DFT results

| crystal | space group | system | method | largest persistent d-electron local moment in the paramagnet [μB] | largest equal-time local magnetic moment of any d shell [μB] |
|---|---|---|---|---|---|
| 1T-TiSe2 | P-3m1 | Pb substituting for Ti, 1 in 9 | PBEsol+DMFT | 0.049 | 1.468 |